bilayer of GaSe-type GaInS2 (S-Ga-In-S from the bottom) sliding from AbbA BaaB to AbbA CbbC stacking, sites lettered from the bottom, anions in capitals by HSE06-D3(BJ) on r2SCAN+rVV10 geometries (remark: not checked against measurements) → Δ(V_vac,top − V_vac,bottom) -1.2 mV, switchable 2D polarization (half the absolute change in out-of-plane dipole moment per unit area) 0.005 pC/m
a bilayer of SnSSe (S-Sn-Se from the bottom) on SnSSe (Se-Sn-S from the bottom) sliding from AcB CaB to AcB AbC stacking, sites lettered from the bottom, anions in capitals by HSE06-D3(BJ) on r2SCAN+rVV10 geometries (remark: not checked against measurements) → Δ(V_vac,top − V_vac,bottom) 26.4 mV, switchable 2D polarization (half the absolute change in out-of-plane dipole moment per unit area) 0.117 pC/m
bilayer of GaSe-type GaInTe2 (Te-Ga-In-Te from the bottom) on GaSe-type GaInTe2 (Te-In-Ga-Te from the bottom) sliding from AbbA BccB to AbbA CaaC stacking, sites lettered from the bottom, anions in capitals by HSE06-D3(BJ) on r2SCAN+rVV10 geometries (remark: not checked against measurements) → Δ(V_vac,top − V_vac,bottom) 87.7 mV, switchable 2D polarization (half the absolute change in out-of-plane dipole moment per unit area) 0.388 pC/m
ZrSSe(Se-Zr-S)/PtSe2 on sliding AbC AbC → AbC BcA, ZrSSe on top and its atoms listed from the bottom, sites lettered from the bottom, anions in capitals, strained to a common lattice by HSE06-D3(BJ) on r2SCAN+rVV10 geometries (remark: not checked against measurements) → Δ(V_vac,top − V_vac,bottom) -8.6 mV, switchable 2D polarization (half the absolute change in out-of-plane dipole moment per unit area) 0.038 pC/m
a parallel bilayer of H-WTe2 on HfS2 sliding from AbC AbA to AbC BcB stacking, sites lettered from the bottom, anions in capitals, strained to a common lattice by HSE06-D3(BJ) on r2SCAN+rVV10 geometries (remark: not checked against measurements; rough, as the gap is nearly or fully closed) → Δ(V_vac,top − V_vac,bottom) -58.7 mV, switchable 2D polarization (half the absolute change in out-of-plane dipole moment per unit area) 0.260 pC/m